Formula  Symmetry  Theory  on-site magnetic moment m_Pu [μ_B]
BaPu<sub>2</sub>Cl<sub>8</sub>  Cm, #8  r2SCAN+U  4.77
Cs2PuB2O7  C2/c  r2SCAN+U  1.73